[PBEsol] ErYAgCd in F4̄3m, no. 216: total magnetic moment per atom = 0.60 μB/atom
[PBEsol] ordered Li₀.₅Na₀.₅TaO₃ in R3, no. 146: calculated band gap = 3.33 eV
[PBE] TaWMo₆ in Pm, no. 6, biaxially strained by +1% in the (001) plane: DOS within ~0.2 eV of E_F = 0.553 states/eV per atom
[PBEsol] MgGa₂GeN₄ in Pmm2, no. 25, biaxially strained by +1% in the (001) plane (remark: without LO-TO splitting): ω_max(Γ) = 749 1/cm
[optB88-vdW] V₃PdCd₈ in P4/mmm, no. 123 (remark: not the ground state): DOS within ~0.4 eV of E_F = 0.806 states/eV per atom, spin polarization near the Fermi level = 28.42 %, maximum local spin moment = 2.713 μB
[rev-vdW-DF2] GaB₃N₂As₂ in Pmm2, no. 25, pressure: 2 GPa: distance from Ga to its farthest first-shell neighbor = 1.809 Å, ΔV/V_0 = -4.670 %
[MACE-MPA-0 (machine-learned potential)] InAlN2 in Pmmn: volume = 10.8 Å³/atom
[PBE] KLaTi₂O₆ in Amm2, no. 38, pressure: 8 GPa: volume = 11.7 Å³/atom
[PBE] InAl3P4 in R3m: ρ_calc = 2.996 g/cm³, average nearest-neighbor distance ⟨d_NN⟩ = 2.399 Å, unit-cell parameter a = 3.969 Å, cell length c = 38.96 Å, average distance from the Al site to its 4 nearest neighbors = 2.405 Å
[PBE] GaP in R3̄m, no. 166 (remark: doubtful): static dielectric constant ε_0 = 14.0; vs observed: GaP (cubic, F-43m): static permittivity = 11.1
[CHGNet 0.3.0 (machine-learned potential)] Rb₂Ni₃S₄ in Fmmm, no. 69: volume = 23.2 Å³/atom
[r2SCAN] ordered Ba₀.₅Sr₀.₅ZrO₃ in Amm2, no. 38: calculated lowest direct band-gap energy E_dir = 4.068 eV